DFT results

monoclinic HfO<sub>2</sub> (P2<sub>1</sub>/c), H interstitial defect adjacent to Hf-site Sn, spin magnetic moments of 1 and 0 μB in charge states -2 and -3, respectively
functional: HISS + one-dimensional multiphonon theory with HSE06 coupling
remark: one charge is never the lowest (negative U); the pair isn't bound at some charges; such values missed their lab check badly, and real capture can be far faster
direct multiphonon capture cross-section at 300 K (electron capture at charge -2): 1.8e-18 cm²

GaN, Ga-site Mg adjacent to Ga-site Be, spin magnetic moments of 1 and 0 μB in charge states +1 and 0, respectively
functional: HSE06 + one-dimensional multiphonon theory
remark: one charge is never the lowest (negative U); the spin is unsure; such values missed their lab check badly, and real capture can be far faster
direct multiphonon capture cross-section at 300 K (hole capture at charge 0): 2e-16 cm²
direct multiphonon capture cross-section at 150 K (hole capture at charge 0): 1.1e-16 cm²
direct multiphonon capture cross-section at 450 K (hole capture at charge 0): 3.1e-16 cm²
direct multiphonon capture coefficient at 300 K (hole capture at charge 0): 2e-09 cm³/s
activation energy of the capture cross-section near 300 K (hole capture at charge 0): 0.03 eV